formula  system  method  remark  coverage-induced shift of the proposed path's energy maximum (vs. clean surface, gas-phase reference) [eV]
reaction Cu(hfac)(vtms)* → Cu(vtms)* + hfac* on Al-terminated θ-CuAl2(001) precovered with 5.5 C2H5 per nm²  1.83 nm² cell, hfac: hexafluoroacetylacetonate, vtms: vinyltrimethylsilane, SiC5H12  r2SCAN+rVV10//rev-vdW-DF2  the same calculation in rev-vdW-DF2 missed its lab check on clean surfaces' barriers; the surface itself rearranges; the layer rearranges into a higher form than its reference, and a lower one may exist; no saddle was found on the path; it binds differently on the clean surface  3.06
surface reaction MoCl₅_ads → MoCl₄_ads + Cl_ads on Mo(321) with 7.2 × 10¹⁴ cm⁻² of preadsorbed Cl  slab area 1.11 × 10⁻¹⁴ cm² per cell  optB88-vdW//rev-vdW-DF2  the same calculation in rev-vdW-DF2 missed its lab check on clean surfaces' barriers; the barrier may be too high, as the path starts above the reactants' lowest state; the layer rearranges into a higher form than its reference, and a lower one may exist; no saddle was found on the path; the clean surface's value is doubtful  4.65